{"compound": "gas-phase oxidative addition of CH3CH2I to MoBr4 to form Mo(C2H5)Br4I", "method": "ωB97X-D3(BJ)", "Hirshfeld charge of Mo in the first reactant [e]": 0.49, "d(C–I) of the reacting bond in the second reactant [Å]": 2.13, "Mayer bond order of the second reactant's reacting carbon–iodine bond": 1.03, "reaction-site C charge in the second reactant from Hirshfeld population analysis [e]": -0.08}